Mo(110) slab with a p(2×1) array of O adatoms in threefold-coordinated hollows (½ monolayer), surface Mo atom (bonded to O and 10 Mo, and to O of the adsorbate; 1.1 Å below the adsorbate-free surface's top heavy atom) beside intact adsorbed H2O, coverage 0.89 × 10¹⁴ cm⁻² by PBEsol ΔSCF on r2SCAN+rVV10 geometries → E<sub>B</sub>(Mo 3d5/2) (E<sub>F</sub> = 0, calibrated to one experimental line) 228.12 eV, XPS chemical shift of Mo 3d5/2 from the substrate component 0.22 eV